Simulation summary

| compound | space group | case | method | remark | substitutional energy [eV] |
|---|---|---|---|---|---|
| Bi2InSb3Te9 | P3m1 | germanium on the bismuth site (site 1 of 2), 1 in 6 | r2SCAN+D3(BJ) | - | 0.84 |
| CaCu2O3 | Pmmn | gold on the copper site, 1 in 16 | PBEsol | - | 1.31 |
| Ta3Ir5 | Cmmm | nickel on the iridium site (site 1 of 3), 1 in 20 | PET-OMat-S (machine-learned potential) | - | 0.57 |
| AgCd2GaTe4 | I-42m | Ge substituting for Ga, 1 in 4 | r2SCAN | - | 1.53 |
| CuHfNS | R-3m | arsenic on the sulfur site, 1 in 8 | MACE-MPA-0 (machine-learned potential) | - | 1.16 |
| K2HF | P4/mmm | strontium on the potassium site (next to 4 F and 2 H), 1 in 16 | mBEEF | doubtful: it includes the strain energy of another functional's geometry | 1.26 |
| Zr4RuAlC2 | P-6m2 | Ge substituting for C, 1 in 8 | PET-MAD-S 1.6 (machine-learned potential) | - | 2.90 |
| β-bismuth niobate | - | molybdenum on the bismuth site (6-fold site), 1 in 4 | HSE06 | - | -0.31 |
| ZrAgIn2 | P4/mmm | tantalum on the zirconium site, 1 in 8 | PET-OMAD-S (machine-learned potential) | - | 1.71 |
| 2H-tantalum diselenide | P63/mmc | germanium on the tantalum site, 1 in 8 | HSE06+D3(BJ) | - | 3.80 |
| Rh4SiP | R-3m | chlorine on the phosphorus site, 1 in 4 | optB86b-vdW | doubtful: it includes the strain energy of another functional's geometry | 4.12 |
| Hg2GeSiP4 | I-4 | tellurium on the phosphorus site, 1 in 20 | PET-MAD-S 1.6 (machine-learned potential) | - | 0.53 |